* F-43m GaAs containing 3.4×10²⁰ cm⁻³ of Pb_Ga defects (1.56% of Ga sites), periodic array of neutral dopants, at the undoped r2SCAN lattice, no spin-orbit coupling: DFT-r2SCAN (remark: not checked against measurements; its carriers are neither clearly free nor bound) energy of the conduction valley at L relative to the band edge (undoped host) 0.410 eV
* F-43m GaSb with [Ge_Ga] = 1.1×10²¹ cm⁻³ (6.25% of Ga sites), periodic array of neutral dopants, at the undoped r2SCAN+rVV10 lattice, no spin-orbit coupling: LAK on r2SCAN geometries (remark: not checked against measurements) energy of the conduction valley at L relative to the band edge (undoped host) 0.132 eV, change on doping in the energy of the conduction valley at L relative to the band edge 0.153 eV, energy of the conduction valley at 0.81 of the way from Γ to X relative to the band edge (undoped host) 0.467 eV, change on doping in the energy of the conduction valley at 0.81 of the way from Γ to X relative to the band edge 0.099 eV